HSE run on triclinic Ag2CuBiO4 (P1, no. 1) finished: calculated band gap = 0.00 eV
r²SCAN run on monoclinic YVOSe2 (C2/m, no. 12), at 2.5 GPa (remark: without LO-TO splitting) finished: ω_max(Γ) = 509 1/cm
GGA-PBEsol run on tetragonal WIr2Ni (P4/mmm, no. 123) finished: mean density of states in a window of roughly ±0.2 eV centred on E_F = 0.998 states/eV per atom, average band velocity magnitude at E_F = 2.892 10⁵ m/s, VRH shear modulus G = 149.7 GPa, Young's modulus (Voigt–Reuss–Hill average) = 391.2 GPa, elastic stiffness constant C11 = 483.6 GPa, elastic stiffness constant C12 = 262.3 GPa
RS-DDH run on monoclinic Rb5HBr3F (Cm, no. 8), on the lattice of Cs5HBr3F finished: calculated band gap = 5.75 eV